Relaxed structures from a DFT study of a neutral Sb atom on Si's site in clean Si(001)-2×1, strained by −3.0% in its plane

They can include metastable forms and reference structures, such as a clean host or a free molecule. Learned potentials proposed many of the starting structures, and made any amorphous part.

A slab (H32SbSi223, net moment 1 μB), relaxed in r2SCAN+rVV10 with the first 64 atoms held:
256
Lattice="14.9135 0 0 0 14.9135 0 0 0 32.5" pbc="T T F"
H 1.111 1.864 6
H 2.618 1.864 6
H 4.839 1.864 6
H 6.346 1.864 6
H 8.568 1.864 6
H 10.074 1.864 6
H 12.296 1.864 6
H 13.803 1.864 6
H 1.111 5.593 6
H 2.618 5.593 6
H 4.839 5.593 6
H 6.346 5.593 6
H 8.568 5.593 6
H 10.074 5.593 6
H 12.296 5.593 6
H 13.803 5.593 6
H 1.111 9.321 6
H 2.618 9.321 6
H 4.839 9.321 6
H 6.346 9.321 6
H 8.568 9.321 6
H 10.074 9.321 6
H 12.296 9.321 6
H 13.803 9.321 6
H 1.111 13.049 6
H 2.618 13.049 6
H 4.839 13.049 6
H 6.346 13.049 6
H 8.568 13.049 6
H 10.074 13.049 6
H 12.296 13.049 6
H 13.803 13.049 6
Si 0 1.864 6.993
Si 3.728 1.864 6.993
Si 7.457 1.864 6.993
Si 11.185 1.864 6.993
Si 0 5.593 6.993
Si 3.728 5.593 6.993
Si 7.457 5.593 6.993
Si 11.185 5.593 6.993
Si 0 9.321 6.993
Si 3.728 9.321 6.993
Si 7.457 9.321 6.993
Si 11.185 9.321 6.993
Si 0 13.049 6.993
Si 3.728 13.049 6.993
Si 7.457 13.049 6.993
Si 11.185 13.049 6.993
Si 0 0 8.38
Si 3.728 0 8.38
Si 7.457 0 8.38
Si 11.185 0 8.38
Si 0 3.728 8.38
Si 3.728 3.728 8.38
Si 7.457 3.728 8.38
Si 11.185 3.728 8.38
Si 0 7.457 8.38
Si 3.728 7.457 8.38
Si 7.457 7.457 8.38
Si 11.185 7.457 8.38
Si 0 11.185 8.38
Si 3.728 11.185 8.38
Si 7.457 11.185 8.38
Si 11.185 11.185 8.38
Si 1.864 0 9.764
Si 5.593 0 9.772
Si 9.321 0 9.764
Si 13.049 0 9.772
Si 1.864 3.728 9.764
Si 5.592 3.729 9.772
Si 9.321 3.728 9.764
Si 13.049 3.729 9.771
Si 1.865 7.457 9.764
Si 5.593 7.457 9.772
Si 9.321 7.457 9.764
Si 13.049 7.457 9.771
Si 1.864 11.185 9.764
Si 5.592 11.185 9.772
Si 9.321 11.185 9.764
Si 13.049 11.185 9.771
Si 1.865 1.864 11.15
Si 9.321 1.864 11.149
Si 1.865 5.593 11.149
Si 9.321 5.593 11.149
Si 1.865 9.321 11.149
Si 9.321 9.321 11.149
Si 1.864 13.05 11.15
Si 9.321 13.049 11.149
Si 5.593 1.864 11.163
Si 13.049 1.864 11.163
Si 5.593 5.593 11.163
Si 13.049 5.593 11.163
Si 5.593 9.321 11.163
Si 13.049 9.321 11.163
Si 5.593 13.049 11.163
Si 13.049 13.049 11.163
Si 0.008 1.864 12.545
Si 3.721 1.864 12.546
Si 7.465 1.864 12.545
Si 11.177 1.865 12.545
Si 0.008 5.592 12.544
Si 3.72 5.593 12.546
Si 7.465 5.592 12.546
Si 11.177 5.593 12.545
Si 0.008 9.321 12.544
Si 3.721 9.321 12.546
Si 7.465 9.321 12.545
Si 11.177 9.321 12.545
Si 0.008 13.049 12.545
Si 3.721 13.05 12.546
Si 7.465 13.049 12.545
Si 11.177 13.05 12.545
Si 0.008 0 13.934
Si 3.714 0 13.935
Si 7.467 0 13.934
Si 11.167 0 13.935
Si 0.018 3.728 13.933
Si 3.719 3.729 13.935
Si 7.474 3.728 13.935
Si 11.175 3.729 13.934
Si 0.01 7.456 13.933
Si 3.711 7.457 13.936
Si 7.466 7.456 13.935
Si 11.166 7.457 13.935
Si 0.018 11.184 13.933
Si 3.719 11.186 13.935
Si 7.474 11.185 13.935
Si 11.175 11.185 13.934
Si 1.86 0 15.347
Si 5.591 0 15.301
Si 13.044 0 15.299
Si 1.869 3.729 15.35
Si 5.597 3.728 15.298
Si 13.054 3.728 15.296
Si 1.858 7.457 15.35
Si 5.589 7.457 15.3
Si 13.045 7.457 15.295
Si 1.868 11.184 15.35
Si 5.597 11.185 15.298
Si 13.054 11.185 15.296
Si 9.316 0 15.351
Si 9.326 3.729 15.351
Si 9.315 7.457 15.351
Si 9.326 11.185 15.351
Si 1.864 1.863 16.747
Si 5.596 1.865 16.68
Si 13.049 1.865 16.677
Si 5.592 5.592 16.679
Si 13.049 5.593 16.674
Si 5.592 9.322 16.679
Si 13.049 9.321 16.675
Si 5.596 13.048 16.679
Si 13.049 13.048 16.677
Si 1.864 13.05 16.747
Si 9.321 1.864 16.75
Si 1.864 5.593 16.75
Si 9.318 5.593 16.751
Si 1.864 9.32 16.75
Si 9.318 9.321 16.751
Si 9.321 13.049 16.75
Si 3.764 1.863 18.1
Si 7.423 1.869 18.107
Si 11.222 1.864 18.104
Si 14.878 1.863 18.1
Si 3.764 5.596 18.104
Si 7.418 5.59 18.107
Si 11.222 5.592 18.099
Si 14.875 5.591 18.101
Si 3.764 9.317 18.104
Si 7.418 9.324 18.107
Si 11.222 9.321 18.1
Si 14.875 9.323 18.102
Si 7.424 13.045 18.107
Si 11.222 13.049 18.103
Si 3.764 13.05 18.099
Si 14.878 13.051 18.1
Si 3.805 0 19.491
Si 7.424 0 19.489
Si 11.268 -0.001 19.493
Si 14.876 0 19.491
Si 3.765 3.728 19.487
Si 7.383 3.731 19.505
Si 11.214 3.73 19.491
Si 14.837 3.725 19.49
Si 3.811 7.456 19.5
Si 7.414 7.457 19.492
Si 11.262 7.456 19.488
Si 14.879 7.457 19.488
Si 3.765 11.186 19.486
Si 7.383 11.184 19.505
Si 11.214 11.183 19.491
Si 14.836 11.189 19.491
Si 1.886 0 20.769
Si 9.348 0.001 20.767
Si 1.843 3.728 20.767
Si 9.302 3.741 20.79
Si 1.885 7.456 20.771
Si 9.343 7.457 20.762
Si 1.844 11.186 20.767
Si 9.302 11.173 20.79
Si 5.619 0.001 20.98
Si 13.078 0 20.992
Si 5.56 3.73 20.988
Si 13.02 3.719 20.978
Si 5.62 7.457 21
Si 13.074 7.457 20.981
Si 5.56 11.184 20.988
Si 13.02 11.194 20.977
Si 1.862 1.865 22.137
Si 9.322 1.862 22.141
Si 1.864 5.59 22.139
Si 9.287 5.616 22.147
Si 1.864 9.323 22.137
Si 9.286 9.298 22.147
Si 1.862 13.049 22.138
Si 9.322 13.052 22.14
Si 5.586 1.86 22.406
Si 13.043 1.865 22.418
Si 5.596 5.586 22.423
Si 13.066 5.586 22.394
Si 5.596 9.328 22.422
Si 13.065 9.328 22.394
Si 13.043 13.048 22.419
Si 5.586 13.054 22.406
Si 3.632 1.748 23.699
Si 11.088 1.733 23.714
Si 0.091 1.981 23.699
Si 7.543 1.961 23.691
Si 0.095 5.466 23.701
Si 7.559 5.501 23.696
Si 11.096 5.618 23.658
Si 3.635 5.71 23.701
Si 3.634 9.207 23.698
Si 11.096 9.295 23.659
Si 0.095 9.443 23.699
Si 7.559 9.411 23.696
Si 0.091 12.929 23.7
Si 7.543 12.951 23.69
Si 3.633 13.17 23.701
Si 11.087 13.178 23.713
Si 8.457 -0.001 24.447
Si 2.732 3.73 24.448
Si 0.988 7.455 24.443
Si 2.732 11.188 24.448
Si 0.992 14.912 24.445
Si 10.13 3.684 24.456
Si 10.128 11.228 24.456
Si 10.457 7.456 24.916
Si 3.19 0.002 25.236
Si 0.531 3.723 25.24
Si 7.933 3.721 25.204
Si 3.188 7.459 25.231
Si 0.531 11.186 25.24
Si 7.931 11.192 25.205
Si 10.653 -0.001 25.256
Sb 7.863 7.456 25.367

A slab (H32SbSi223, net moment 1 μB), relaxed in r2SCAN+rVV10 with the first 64 atoms held:
256
Lattice="14.9135 0 0 0 14.9135 0 0 0 32.5" pbc="T T F"
H 1.111 1.864 6
H 2.618 1.864 6
H 4.839 1.864 6
H 6.346 1.864 6
H 8.568 1.864 6
H 10.074 1.864 6
H 12.296 1.864 6
H 13.803 1.864 6
H 1.111 5.593 6
H 2.618 5.593 6
H 4.839 5.593 6
H 6.346 5.593 6
H 8.568 5.593 6
H 10.074 5.593 6
H 12.296 5.593 6
H 13.803 5.593 6
H 1.111 9.321 6
H 2.618 9.321 6
H 4.839 9.321 6
H 6.346 9.321 6
H 8.568 9.321 6
H 10.074 9.321 6
H 12.296 9.321 6
H 13.803 9.321 6
H 1.111 13.049 6
H 2.618 13.049 6
H 4.839 13.049 6
H 6.346 13.049 6
H 8.568 13.049 6
H 10.074 13.049 6
H 12.296 13.049 6
H 13.803 13.049 6
Si 0 1.864 6.993
Si 3.728 1.864 6.993
Si 7.457 1.864 6.993
Si 11.185 1.864 6.993
Si 0 5.593 6.993
Si 3.728 5.593 6.993
Si 7.457 5.593 6.993
Si 11.185 5.593 6.993
Si 0 9.321 6.993
Si 3.728 9.321 6.993
Si 7.457 9.321 6.993
Si 11.185 9.321 6.993
Si 0 13.049 6.993
Si 3.728 13.049 6.993
Si 7.457 13.049 6.993
Si 11.185 13.049 6.993
Si 0 0 8.38
Si 3.728 0 8.38
Si 7.457 0 8.38
Si 11.185 0 8.38
Si 0 3.728 8.38
Si 3.728 3.728 8.38
Si 7.457 3.728 8.38
Si 11.185 3.728 8.38
Si 0 7.457 8.38
Si 3.728 7.457 8.38
Si 7.457 7.457 8.38
Si 11.185 7.457 8.38
Si 0 11.185 8.38
Si 3.728 11.185 8.38
Si 7.457 11.185 8.38
Si 11.185 11.185 8.38
Si 1.864 0 9.764
Si 5.592 0 9.772
Si 9.321 0 9.764
Si 13.049 0 9.771
Si 1.864 3.728 9.764
Si 5.593 3.728 9.772
Si 9.321 3.728 9.764
Si 13.049 3.728 9.771
Si 1.864 7.457 9.764
Si 5.592 7.457 9.772
Si 9.321 7.457 9.764
Si 13.049 7.457 9.772
Si 1.864 11.185 9.764
Si 5.593 11.185 9.772
Si 9.321 11.185 9.764
Si 13.049 11.185 9.771
Si 1.864 1.864 11.149
Si 9.321 1.864 11.149
Si 1.864 5.593 11.15
Si 9.321 5.593 11.15
Si 1.864 9.321 11.15
Si 9.321 9.321 11.149
Si 9.321 13.049 11.149
Si 1.864 13.05 11.149
Si 5.593 1.864 11.163
Si 13.049 1.864 11.163
Si 5.593 5.593 11.163
Si 13.049 5.593 11.163
Si 5.593 9.321 11.163
Si 13.049 9.321 11.163
Si 5.593 13.049 11.163
Si 13.049 13.049 11.163
Si 0.008 1.863 12.544
Si 3.72 1.865 12.545
Si 7.465 1.863 12.545
Si 11.177 1.865 12.545
Si 0.008 5.592 12.546
Si 3.72 5.593 12.545
Si 7.465 5.592 12.545
Si 11.177 5.593 12.546
Si 0.008 9.321 12.546
Si 3.72 9.321 12.545
Si 7.465 9.321 12.546
Si 11.177 9.322 12.546
Si 3.721 13.049 12.545
Si 7.465 13.049 12.545
Si 11.177 13.05 12.545
Si 0.008 13.05 12.544
Si 0.013 0 13.936
Si 3.719 0 13.934
Si 7.474 0 13.935
Si 11.175 0 13.935
Si 0.01 3.726 13.933
Si 3.711 3.729 13.935
Si 7.467 3.728 13.934
Si 11.168 3.728 13.935
Si 0.017 7.456 13.936
Si 3.719 7.457 13.934
Si 7.476 7.456 13.935
Si 11.177 7.457 13.934
Si 0.01 11.186 13.933
Si 3.711 11.186 13.935
Si 7.467 11.185 13.934
Si 11.168 11.186 13.935
Si 1.867 0 15.347
Si 5.597 0 15.298
Si 13.05 0 15.302
Si 5.588 3.728 15.297
Si 13.046 3.725 15.296
Si 5.598 7.457 15.297
Si 13.054 7.457 15.299
Si 5.588 11.186 15.297
Si 13.046 11.188 15.296
Si 9.326 0 15.351
Si 1.859 3.728 15.35
Si 9.316 3.728 15.351
Si 1.87 7.457 15.35
Si 9.328 7.457 15.351
Si 1.859 11.185 15.35
Si 9.316 11.186 15.351
Si 1.861 1.862 16.747
Si 5.592 1.864 16.677
Si 13.044 1.865 16.681
Si 5.595 5.592 16.676
Si 13.053 5.589 16.675
Si 5.595 9.321 16.676
Si 13.053 9.325 16.674
Si 5.592 13.05 16.678
Si 13.044 13.049 16.682
Si 1.861 13.051 16.748
Si 9.32 1.864 16.751
Si 1.865 5.592 16.75
Si 9.325 5.592 16.75
Si 1.865 9.321 16.75
Si 9.325 9.321 16.75
Si 9.32 13.05 16.751
Si 3.762 1.862 18.1
Si 7.419 1.863 18.104
Si 11.216 1.868 18.11
Si 14.875 1.862 18.102
Si 3.768 5.589 18.101
Si 7.423 5.594 18.102
Si 11.228 5.584 18.101
Si 14.879 5.595 18.104
Si 3.768 9.324 18.101
Si 7.423 9.321 18.101
Si 11.228 9.329 18.1
Si 14.879 9.319 18.104
Si 11.216 13.045 18.11
Si 3.762 13.05 18.1
Si 7.419 13.051 18.104
Si 14.875 13.053 18.102
Si 3.759 0 19.49
Si 7.371 0.001 19.497
Si 11.212 0 19.495
Si 14.829 0 19.497
Si 3.804 3.724 19.491
Si 7.425 3.729 19.49
Si 11.257 3.729 19.508
Si 14.876 3.727 19.487
Si 3.769 7.457 19.486
Si 7.386 7.457 19.493
Si 11.245 7.457 19.472
Si 14.838 7.457 19.499
Si 3.804 11.189 19.491
Si 7.424 11.185 19.49
Si 11.256 11.184 19.508
Si 14.876 11.187 19.487
Si 9.325 7.457 20.741
Si 1.838 0 20.771
Si 9.288 0.001 20.776
Si 1.884 3.727 20.768
Si 9.334 3.738 20.791
Si 1.85 7.457 20.77
Si 1.884 11.186 20.768
Si 9.334 11.176 20.791
Si 5.556 0 20.991
Si 13.013 0 20.99
Si 5.621 3.72 20.978
Si 13.081 3.727 20.989
Si 5.569 7.456 20.982
Si 13.026 7.456 20.994
Si 5.621 11.193 20.978
Si 13.081 11.187 20.989
Si 1.861 1.865 22.139
Si 1.869 5.591 22.137
Si 9.367 5.624 22.131
Si 1.869 9.322 22.138
Si 9.367 9.291 22.131
Si 1.862 13.048 22.139
Si 9.314 1.864 22.152
Si 9.314 13.05 22.151
Si 5.592 1.864 22.418
Si 13.048 1.863 22.415
Si 5.58 5.585 22.397
Si 13.051 5.587 22.415
Si 5.58 9.327 22.397
Si 13.051 9.327 22.416
Si 5.593 13.049 22.417
Si 13.048 13.05 22.415
Si 7.568 5.624 23.627
Si 7.567 9.287 23.628
Si 0.092 1.745 23.704
Si 7.541 1.725 23.722
Si 3.632 1.984 23.701
Si 11.092 1.973 23.706
Si 3.637 5.47 23.703
Si 11.09 5.506 23.696
Si 0.097 5.709 23.696
Si 0.097 9.202 23.697
Si 3.637 9.445 23.703
Si 11.09 9.409 23.696
Si 3.632 12.931 23.701
Si 11.091 12.942 23.706
Si 0.092 13.166 23.704
Si 7.542 13.187 23.721
Si 2.732 0.001 24.447
Si 0.996 3.728 24.448
Si 8.497 3.678 24.44
Si 2.741 7.457 24.443
Si 0.996 11.183 24.448
Si 8.496 11.233 24.44
Si 10.182 0.001 24.461
Si 10.626 7.457 24.855
Si 0.534 -0.001 25.239
Si 3.196 3.726 25.241
Si 10.684 3.737 25.219
Si 0.541 7.455 25.232
Si 3.196 11.189 25.242
Si 10.683 11.178 25.218
Si 7.983 -0.001 25.266
Sb 8.031 7.455 25.401

A slab (H32SbSi223, net moment 1 μB), relaxed in r2SCAN+rVV10 with the first 64 atoms held:
256
Lattice="14.9135 0 0 0 14.9135 0 0 0 32.5" pbc="T T F"
H 1.111 1.864 6
H 2.618 1.864 6
H 4.839 1.864 6
H 6.346 1.864 6
H 8.568 1.864 6
H 10.074 1.864 6
H 12.296 1.864 6
H 13.803 1.864 6
H 1.111 5.593 6
H 2.618 5.593 6
H 4.839 5.593 6
H 6.346 5.593 6
H 8.568 5.593 6
H 10.074 5.593 6
H 12.296 5.593 6
H 13.803 5.593 6
H 1.111 9.321 6
H 2.618 9.321 6
H 4.839 9.321 6
H 6.346 9.321 6
H 8.568 9.321 6
H 10.074 9.321 6
H 12.296 9.321 6
H 13.803 9.321 6
H 1.111 13.049 6
H 2.618 13.049 6
H 4.839 13.049 6
H 6.346 13.049 6
H 8.568 13.049 6
H 10.074 13.049 6
H 12.296 13.049 6
H 13.803 13.049 6
Si 0 1.864 6.993
Si 3.728 1.864 6.993
Si 7.457 1.864 6.993
Si 11.185 1.864 6.993
Si 0 5.593 6.993
Si 3.728 5.593 6.993
Si 7.457 5.593 6.993
Si 11.185 5.593 6.993
Si 0 9.321 6.993
Si 3.728 9.321 6.993
Si 7.457 9.321 6.993
Si 11.185 9.321 6.993
Si 0 13.049 6.993
Si 3.728 13.049 6.993
Si 7.457 13.049 6.993
Si 11.185 13.049 6.993
Si 0 0 8.38
Si 3.728 0 8.38
Si 7.457 0 8.38
Si 11.185 0 8.38
Si 0 3.728 8.38
Si 3.728 3.728 8.38
Si 7.457 3.728 8.38
Si 11.185 3.728 8.38
Si 0 7.457 8.38
Si 3.728 7.457 8.38
Si 7.457 7.457 8.38
Si 11.185 7.457 8.38
Si 0 11.185 8.38
Si 3.728 11.185 8.38
Si 7.457 11.185 8.38
Si 11.185 11.185 8.38
Si 1.864 0 9.764
Si 5.593 0 9.772
Si 9.321 0 9.764
Si 13.049 0.001 9.771
Si 1.864 3.728 9.764
Si 5.593 3.728 9.771
Si 9.321 3.728 9.764
Si 13.049 3.728 9.772
Si 1.864 7.457 9.764
Si 5.593 7.457 9.772
Si 9.321 7.457 9.764
Si 13.049 7.457 9.772
Si 1.864 11.185 9.764
Si 5.592 11.185 9.772
Si 9.321 11.185 9.764
Si 13.049 11.185 9.772
Si 1.864 1.864 11.15
Si 9.321 1.864 11.15
Si 1.864 5.592 11.149
Si 9.321 5.592 11.149
Si 1.864 9.321 11.15
Si 9.321 9.321 11.15
Si 1.865 13.049 11.149
Si 9.321 13.049 11.149
Si 5.593 1.864 11.163
Si 13.05 1.864 11.164
Si 5.593 5.592 11.163
Si 13.049 5.593 11.163
Si 5.593 9.321 11.163
Si 13.049 9.321 11.164
Si 5.593 13.049 11.163
Si 13.048 13.05 11.162
Si 0.008 1.864 12.546
Si 3.721 1.864 12.545
Si 7.465 1.864 12.546
Si 11.177 1.864 12.546
Si 0.008 5.592 12.545
Si 3.721 5.593 12.545
Si 7.465 5.592 12.545
Si 11.177 5.593 12.546
Si 0.008 9.322 12.546
Si 3.721 9.321 12.545
Si 7.465 9.321 12.546
Si 11.177 9.321 12.546
Si 0.007 13.048 12.542
Si 7.465 13.049 12.545
Si 3.721 13.051 12.545
Si 11.176 13.05 12.545
Si 3.714 0.001 13.936
Si 7.467 -0.001 13.935
Si 11.167 0 13.936
Si 0.017 3.729 13.936
Si 3.719 3.728 13.933
Si 7.476 3.728 13.935
Si 11.176 3.728 13.935
Si 0.01 7.456 13.934
Si 3.711 7.457 13.934
Si 7.467 7.456 13.934
Si 11.167 7.457 13.935
Si 0.014 11.187 13.935
Si 3.718 11.186 13.933
Si 7.474 11.186 13.935
Si 11.174 11.187 13.934
Si 0.011 14.91 13.932
Si 5.591 0 15.3
Si 5.597 3.727 15.296
Si 13.053 3.728 15.3
Si 1.86 7.456 15.35
Si 5.588 7.457 15.297
Si 13.046 7.455 15.297
Si 1.867 11.19 15.346
Si 5.596 11.188 15.297
Si 13.05 11.187 15.299
Si 1.86 14.911 15.348
Si 13.047 14.91 15.295
Si 9.315 0 15.352
Si 1.87 3.729 15.35
Si 9.327 3.727 15.352
Si 9.315 7.456 15.351
Si 9.326 11.187 15.352
Si 1.862 1.862 16.746
Si 5.598 1.865 16.68
Si 13.053 1.859 16.674
Si 5.593 5.591 16.675
Si 13.048 5.593 16.679
Si 1.856 9.325 16.742
Si 5.589 9.323 16.674
Si 9.319 9.321 16.75
Si 13.044 9.32 16.675
Si 5.595 13.049 16.681
Si 13.049 13.051 16.681
Si 9.324 1.864 16.753
Si 1.865 5.592 16.751
Si 9.324 5.592 16.751
Si 1.871 13.05 16.752
Si 9.322 13.05 16.753
Si 3.764 1.855 18.096
Si 7.424 1.867 18.11
Si 11.229 1.853 18.1
Si 14.878 1.864 18.103
Si 3.768 5.593 18.103
Si 7.42 5.587 18.101
Si 11.222 5.594 18.109
Si 14.876 5.588 18.103
Si 3.756 9.332 18.091
Si 7.416 9.328 18.1
Si 11.219 9.314 18.104
Si 14.871 9.324 18.098
Si 14.882 13.05 18.1
Si 3.771 13.054 18.11
Si 7.421 13.05 18.108
Si 11.221 13.055 18.108
Si 3.819 0.004 19.504
Si 7.43 0.001 19.497
Si 11.263 0.001 19.508
Si 14.885 -0.001 19.49
Si 3.759 3.719 19.48
Si 7.389 3.733 19.505
Si 11.235 3.719 19.482
Si 14.832 3.725 19.497
Si 3.786 7.471 19.478
Si 7.415 7.458 19.478
Si 11.251 7.456 19.507
Si 14.859 7.458 19.483
Si 3.769 11.185 19.495
Si 7.378 11.185 19.5
Si 11.224 11.182 19.484
Si 14.84 11.186 19.49
Si 1.894 0 20.773
Si 9.343 0.013 20.791
Si 1.842 3.72 20.768
Si 9.321 3.703 20.769
Si 1.867 7.46 20.759
Si 9.319 7.461 20.783
Si 1.845 11.186 20.771
Si 9.304 11.185 20.767
Si 5.636 0.012 20.999
Si 13.089 0.001 20.989
Si 5.557 3.695 20.978
Si 13.023 3.723 20.996
Si 13.069 7.447 20.996
Si 5.607 7.497 20.957
Si 5.568 11.19 21
Si 13.025 11.188 20.977
Si 1.881 1.862 22.147
Si 1.826 5.594 22.121
Si 9.431 5.575 22.102
Si 1.863 9.318 22.134
Si 9.326 9.328 22.149
Si 1.873 13.049 22.144
Si 9.331 13.045 22.137
Si 9.362 1.868 22.171
Si 5.434 5.61 22.313
Si 13.054 1.857 22.42
Si 13.031 5.586 22.429
Si 5.597 9.325 22.433
Si 13.059 9.326 22.399
Si 13.059 13.046 22.408
Si 5.605 13.059 22.422
Si 5.633 1.863 22.452
Si 3.655 1.746 23.71
Si 11.108 1.786 23.713
Si 0.101 1.979 23.698
Si 7.604 1.987 23.738
Si 0.078 5.467 23.702
Si 11.085 5.638 23.734
Si 3.569 5.723 23.697
Si 3.627 9.202 23.701
Si 11.111 9.226 23.699
Si 0.094 9.438 23.699
Si 7.56 9.505 23.722
Si 0.099 12.93 23.701
Si 7.569 12.95 23.702
Si 3.646 13.172 23.708
Si 11.105 13.165 23.696
Sb 7.508 5.46 23.819
Si 2.725 3.717 24.447
Si 0.984 7.451 24.444
Si 2.736 11.191 24.447
Si 8.51 14.911 24.435
Si 1 -0.001 24.45
Si 8.608 7.632 24.528
Si 10.194 11.199 24.454
Si 10.461 3.696 24.852
Si 3.199 0.001 25.244
Si 10.699 0.003 25.217
Si 0.529 3.723 25.239
Si 3.182 7.464 25.249
Si 10.794 7.459 25.238
Si 0.538 11.183 25.236
Si 7.996 11.233 25.265
Si 8.125 3.543 25.475
